Simulation summary

HSE06@PBE run on ordered PbS0.25Se0.75 in Pmm2 finished: calculated band-gap energy = 0.6 eV
PBEsol run on Ag6RhIr in P-6m2 finished: electronic DOS in a window of about ±0.2 eV centered on the Fermi energy = 0.876 states/eV per atom
PET-OMat-S (machine-learned potential) run on Hg4SSe2Te in Cm finished: lowest q = 0 optical phonon frequency ν_opt (minus sign if imaginary) = -48.25 1/cm
PBEsol run on Ni3Co3Fe2 in P-4m2 finished: formation enthalpy = 0.0 eV per atom